RPA, on RPBE's structures predicts that a (001)-oriented surface of ordered Hf$_{0.2}$Ti$_{0.8}$N (I4/m) (sites: 1) has a CO adsorption energy (RPA) of -0.41 eV.